DFT results

[r2SCAN+rVV10] NiTmI in P-3m1: ρ_calc = 7.66 g/cm3, energy above the convex hull of competing phases = 13 meV per atom, total density of states (TDOS) at E_F = 0.60 per eV per atom
[DFT-r2SCAN] Ga3Co2 in P-3m1: ρ_calc = 8.06 g/cm3, energy above the convex hull of competing phases = 33 meV per atom, energy of cohesion = 3.76 eV atom⁻¹, total density of states (TDOS) at E_F = 0.62 per eV per atom
[DFT-r2SCAN] PtTi6Sb in Pm-3: ρ_calc = 7.52 g/cm3, energy above the convex hull of competing phases = 7 meV per atom, energy of cohesion = 5.09 eV atom⁻¹, total density of states (TDOS) at E_F = 0.76 per eV per atom
[r2SCAN+U] V3SrO7 in Pmmn: ρ_calc = 3.92 g/cm3, energy above the convex hull of competing phases = 10 meV per atom
[r2SCAN+rVV10] rock-salt SnTe in Fm-3m: ρ_calc = 6.46 g/cm3, energy of cohesion = 3.27 eV atom⁻¹, total density of states (TDOS) at E_F = 0.002 per eV per atom [lab value: density 6383 kg/m³ (rock salt, 300 K), cohesive energy 568 kJ/mol (heats of formation)]
[DFT-r2SCAN] Ga3Mn5Ge2 in Cmcm: ρ_calc = 6.84 g/cm3, energy above the convex hull of competing phases = 86 meV per atom, energy of cohesion = 3.36 eV atom⁻¹, total density of states (TDOS) at E_F = 0.63 per eV per atom
[DFT-r2SCAN] MnV2O4 in Fd-3m: ρ_calc = 4.83 g/cm3, energy above the convex hull of competing phases = -36 meV per atom, energy of cohesion = 5.90 eV atom⁻¹ [lab value: density 4.76 g/cm³ (cubic spinel, pycnometry)]
[DFT-r2SCAN] AlZnON in Pmc2_1: ρ_calc = 4.61 g/cm3, energy above the convex hull of competing phases = -10 meV per atom, energy of cohesion = 4.87 eV atom⁻¹